1. Si$_{3}$Ge (P-4m2) with a substitutional Tl concentration of 3.8×10²⁰/cm³ (3.12% of Ge lattice sites), ordered alloy, periodic array of neutral dopants, at the undoped r2SCAN lattice, no spin-orbit coupling: LAK on r2SCAN geometries (remark: not checked against measurements) Γ→Z conduction valley energy at fraction 0.33 relative to the conduction band edge (undoped host) 0.156 eV, doping-induced change in the energy of the electron valley at 0.33 along the Γ→Z line above the conduction band edge 0.008 eV